Computed values

When a C atom (bonded to 3 H and Al; one of 2 alike) of intact adsorbed AlMe2(OiPr) on amorphous SiO2 with 4.1 OH per nm² (coverage 0.69 per nm²) is calculated with PBEsol ΔSCF on r2SCAN+rVV10 geometries (remark: its lab check passed, but had no case like this; one small patch, and a learned potential made the glass; the surface is metastable, as it has a lower form; at best metastable, as a reacted form is lower), the C 1s BE (vs. E_vac of the adsorbate-free surface, one-point calibration to experiment) is 288.95 eV.